We ran r²SCAN+rVV10 on a free-standing 2D crystal of Si2Te3 (silicon telluride) in P-31m (2 layers thick) and found that its cleaving energy is 0.3 J/m2.

We ran HSE06+D3 on a free-standing 2D crystal of Ga2SeTe in Pnma (1 layer thick) and found that its cleaving energy is 0.2 J/m2.

We ran r²SCAN+D3(BJ) on a sheet of NiTa2Se6 in C2/m (1 layer) and found that its cleaving energy is 0.4 J/m2.

When a free-standing 2D crystal of TaSe2 (tantalum diselenide) in Cmce (1 layer thick) is calculated with r²SCAN+D3(BJ), the cleaving energy is 0.4 J/m2.